DFT results

orthorhombic SnNb2F11 [Ibam] by DFT-r2SCAN => Sn 5s orbital occupancy per atom 1.9, occupied Sn 5s band centre relative to EF -5.26 eV, Sn 5p orbital occupancy per atom 0.6, occupied Sn 5p band centre relative to EF -7.87 eV, Nb 4d orbital occupancy per atom 2.3, occupied Nb 4d band centre relative to EF -7.34 eV
La2EuPt3Pb3 [Amm2] by DFT-r2SCAN => unsigned on-site spin magnetic moment (Eu, w/ SOC) 6.75 μB
monoclinic RbCoPuCl6 [C2] by r²SCAN+U+rVV10 => E above hull 67 meV/atom, D_calc 3.60 g/cm^3, ΔEf with SOC -1.880 eV per atom
monoclinic CsFeInF6 [C2] by r²SCAN+U shifted to the HSE06 gap => refractive index at 589 nm nearly normal to the ab plane 1.45, refractive index along the b axis at 589 nm 1.46, refractive index at 589 nm in a direction 4° from the a axis 1.46